Computed values

Al3Sc (L12, Cu3Au structure type), Σ5 (310)[001] symmetric tilt GB, Ta on Sc site, solute swapped for a Sc atom 3.7 Å from the plane of the boundary, one per 1.06 nm² of boundary area
functional: r²SCAN
remark: not checked against measurements
segregation energy from a substitutional site in bulk Al3Sc (negative if bound): -0.48 eV

cyclic fragment cyclo[CH(SiI)CHCHCHCH] adsorbed at the Mo/Si-terminated (110) facet of tetragonal MoSi2
functional: rev-vdW-DF2
remark: this method missed its lab check; some starts fell apart, so it may be short-lived
formation energy (against HI(g), SiH4(g), CH4(g) and H2(g)): 2.59 eV

pristine (010) facet of β-phase Ga2O3, O atom (bonded to C, and to Ga of the surface) of intact adsorbed acetylacetone (enol), adsorption density 0.73 nm⁻²
functional: PBEsol ΔSCF on r2SCAN+rVV10 geometries
remark: its lab check passed, but had no case like this; the surface is metastable, as it has a lower form; at best metastable, as a reacted form is lower; a bond of the surface opens
core-level O 1s binding energy (from the vacuum level of the adsorbate-free surface, calibrated to one measured line): 537.79 eV
core-level O 1s binding-energy shift (relative to the substrate's own line): 1.36 eV

Al in Fm-3m, no. 225, W diffusion by exchange with a vacancy, on the Al sublattice, in a pair with one Al vacancy
functional: optB86b-vdW on r2SCAN geometries
remark: not checked against measurements
migration barrier (in all three dimensions): 2.42 eV
top of the highest hop in which the guest moves (above the lowest guest-vacancy pair): 2.42 eV
solute-vacancy binding energy (positive if they attract): 0.03 eV

elementary step H2O* ⟶ OH* + H* on a Ru(10-15) surface precovered with 2,3-dimethylbutadiene at 1.2 nm⁻², 1.69 nm² cell, dmbd: 2,3-dimethylbutadiene
functional: optB88-vdW//rev-vdW-DF2
remark: not checked against measurements
reaction energy (each species adsorbed separately): -0.95 eV

gaseous Ti(vinyl)Cl3, name: trichloro(vinyl)titanium
functional: binary-encounter-Bethe (BEB) theory on G0W0 levels//ωB97X-D3(BJ)
remark: not checked against measurements
electron-impact ionization rate coefficient (Maxwellian electrons, kT = 2 eV): 3.4e-16 m³/s
electron-impact ionization rate coefficient (Maxwellian electrons, kT = 3 eV): 3.4e-15 m³/s
electron-impact ionization rate coefficient (Maxwellian electrons, kT = 5 eV): 2.4e-14 m³/s
electron-impact ionization rate coefficient (Maxwellian electrons, kT = 10 eV): 1.3e-13 m³/s

monoclinic ZrO2, N on the O site next to Mg on the Zr site (N_O–Mg_Zr), charge +2, spin 1/2, on the O site with 3 Zr at a mean 2.09 Å, about C1 symmetry, nucleus: Zr with 7 O at 2.05 to 2.29 Å, 3.09 Å from the atom with the most spin
functional: HSE06
remark: the isotropic part lacks core polarization
axial ⁹¹Zr hyperfine coupling b (A∥ = a + 2b): -3.03 MHz

isolated Al adatom on Ni(111) under 1.5% biaxial tensile strain
functional: RPBE
remark: not checked against measurements
hopping diffusion barrier in the easiest direction: 0.079 eV

single SnS2 sheet on a polar monolayer In2Te3 substrate of the α-In2Se3 structure type, 2×2 on √3×√3R30° cells, polar layer strained, change on switching the dipole from away from SnS2 to toward it
functional: rev-vdW-DF2 with spin-orbit coupling
remark: not checked against measurements; rough, as the gap is nearly or fully closed
change in the mean electrostatic potential at SnS2's atoms relative to the polar layer's: 0.251 V

the gas-phase protolysis Zr(NH2)F3 + NH3 → Zr(NH2)2F2 + HF
functional: ωB97M-V//ωB97X-D3(BJ)
remark: this method missed its lab check on transition metals' reaction enthalpies
reaction enthalpy at 298 K: 112.5 kJ/mol
Gibbs energy of reaction at 100 °C and 1 bar: 115.1 kJ/mol
Gibbs energy of reaction at 200 °C and 1 bar: 115.2 kJ/mol
Gibbs energy of reaction at 300 °C and 1 bar: 115.0 kJ/mol
Gibbs energy of reaction at 400 °C and 1 bar: 114.5 kJ/mol

a single Os adatom on bare TiN(111), ending in Ti
functional: transition-state theory on r2SCAN+rVV10 with rev-vdW-DF2's prefactor
remark: this method missed its lab check on barriers; the program warned about an electronic state; the slab's magnetism may be an artefact
rate per path of hopping in the easiest direction (25 °C): 960000 s⁻¹
rate per path of hopping in the easiest direction (100 °C): 1.7e+07 s⁻¹
rate per path of hopping in the easiest direction (250 °C): 4.7e+08 s⁻¹
rate per path of hopping in the easiest direction (400 °C): 2.9e+09 s⁻¹

Ge (germanium), substitutional cerium dopant
functional: HSE06
distance from the Ce atom to its nearest neighbour, Ge (charge +1): 2.78 Å
displacement of the Ce atom from the lattice site (charge +1): 1.28 Å
distance from the Ce atom to its nearest neighbour, Ge (charge 0): 2.80 Å
displacement of the Ce atom from the lattice site (charge 0): 1.24 Å
distance from the Ce atom to its nearest neighbour, Ge (charge -1): 2.81 Å
displacement of the Ce atom from the lattice site (charge -1): 1.22 Å

wurtzite GaN, Ca on the Ga site next to B on the Ga site (Ca_Ga–B_Ga), spin-polarized, total moment 1 μB at charge state 0 and 0 μB at charge state -1
functional: HISS
remark: such values missed their lab check
relaxation energy (charge 0, from the geometry of charge -1): 0.82 eV
Huang Rhys factor (charge 0, from the geometry of charge -1): 21
effective phonon energy (charge 0, along the 0/-1 configuration coordinate): 34 meV
relaxation energy (charge -1, from the geometry of charge 0): 0.83 eV
Huang Rhys factor (charge -1, from the geometry of charge 0): 21
effective phonon energy (charge -1, along the 0/-1 configuration coordinate): 35 meV

cubic Sc2O3 in Ia-3, no. 206, Sc-site vacancy (V_Sc), Sc site type: 6 × O at mean 2.12 Å, spin polarization 1 μB at q = -2 and 0 μB at q = -3
functional: HSE06
remark: one charge is never the lowest (negative U); such values missed their lab check
relaxation energy (charge -2, from the geometry of charge -3): 1.02 eV
Huang Rhys factor (charge -2, from the geometry of charge -3): 19
effective phonon energy (charge -2, along the -2/-3 configuration coordinate): 46 meV
relaxation energy (charge -3, from the geometry of charge -2): 1.35 eV
Huang Rhys factor (charge -3, from the geometry of charge -2): 24
effective phonon energy (charge -3, along the -2/-3 configuration coordinate): 52 meV

ordered Hf0.5Zr0.5O2 in Pc, no. 7, W on the Hf site next to Sr on the Hf site (W_Hf–Sr_Hf), alloy with ordered site occupancies, energetically preferred defect structure taken separately for each charge
functional: DD-r2SCAN
remark: the supercell may bias an open shell's anisotropy; not checked against measurements
slope of the formation energy with tensile biaxial strain in the (001) plane (charge -1, Fermi level at the valence band top): -163 meV/%
slope of the formation energy with tensile strain under uniaxial stress along [100] (charge -1, Fermi level at the valence band top): -22 meV/%

gaseous Mo(vtms)(CO)4⁻, doublet, anion of: tetracarbonyl(vinyltrimethylsilane)molybdenum
functional: ωB97X-D3(BJ)
zero-point energy: 5.113 eV

the reaction SiF* → F* + Si* on Si-terminated ZrSi2(021) (axes c < a < b)
functional: RPBE//rev-vdW-DF2
remark: not checked against measurements
reaction energy (each species adsorbed separately): 0.17 eV

gaseous ReBr5, name: rhenium pentabromide
functional: G0W0@ωB97X-D3(BJ)//ωB97X-D3(BJ)
remark: not checked against measurements
binding energy of occupied level 1 (counted from the highest, with levels of like energy grouped): 9.2 eV
binding energy of occupied level 2 (counted from the highest, with levels of like energy grouped): 9.8 eV
binding energy of occupied level 3 (counted from the highest, with levels of like energy grouped): 10.1 eV
binding energy of occupied level 4 (counted from the highest, with levels of like energy grouped): 10.2 eV
binding energy of occupied level 5 (counted from the highest, with levels of like energy grouped): 10.4 eV
binding energy of occupied level 6 (counted from the highest, with levels of like energy grouped): 10.5 eV

MgAl2O4 spinel in Fd-3m, Se on O's site
functional: HSE06
remark: a further charge may be stable
highest stable charge: 4 e
lowest stable charge: 0.00 e

the aqueous equilibrium [Cu(NO3)(H2O)5]⁺ ⇌ [Cu(NO3)(OH)(H2O)4] + H⁺, ligand, in any protonation state: nitrate
functional: ωB97M-V/C-PCM//B3LYP-D4 with no outer waters and a literature proton hydration energy
remark: the same calculation in ωB97M-V/SMD missed its lab check
pKa at 25 °C: 4.6

alpha-Al2O3, interstitial Ni atom (Ni_i), charge +2, spin 1, about S6 symmetry, nucleus: Al with 6 O at 1.81 to 2.08 Å, 2.83 Å from the atom with the most spin, mean of 6 alike
functional: PBEsol on HSE06 geometries
net spin on the atom (in its Voronoi cell): -0.001 electrons

the fourth intermediate in the aqueous cleavage of the Hf-O bond of Hf(OH)3-OHf(OH)3 (a cluster model of HfO2) by H3PO4, 2 further explicit waters, etchant at 1 mol/L, a path on which the metal first binds the new group; at this point: with the bond whole and a new group other than water on the metal
functional: ωB97M-V/SMD//B3LYP-D4
Hf-O Wiberg bond order (bond to the leaving group): 0.59
intrinsic atomic orbital charge on the central Hf: 1.75 e
intrinsic atomic orbital charge on the leaving O: -0.78 e

In2O3 in the amorphous phase, In atom (bonded to 6 O; 3.87 Å from the defect) at an O vacancy with one H 3.8 Å away (charge -1; as H on metal; the missing O was bonded to 3 In; the metals nearest to the vacant site are In at 1.8 Å, In at 1.9 Å, In at 2.2 Å, In at 3.5 Å and In at 3.5 Å)
functional: r²SCAN
remark: such values missed their lab check, which had only other elements; a learned potential made the glass; it may ionize in a larger cell; metals trap two of the electrons, and in HSE06 such forms are almost never as stable as charge +1
quadrupole coupling C_Q of ¹¹⁵In: 320 MHz
field-gradient asymmetry η: 0.27

hydroxylated bixbyite Y2O3(111), with 3.1 bridging OH per nm², C atom (in C5HF6O2; bonded to O and 2 C; one of 2 alike) of reacted hexafluoroacetylacetone (enol) (split into C5HF6O2 (on Y) and H (on O)), coverage 0.52 per nm²
functional: r2SCAN ΔSCF on r2SCAN+rVV10 geometries
remark: not checked against measurements; other products may be lower; less sure, as electrons probably drifted into a level that the hole pulls down
core-level C 1s binding-energy shift (relative to C bonded to O and 2 C in gaseous Hhfac, a mean over 2 such atoms): -2.56 eV
final-state (screening) part of the C 1s shift (relative to C bonded to O and 2 C in gaseous Hhfac, a mean over 2 such atoms): -1.41 eV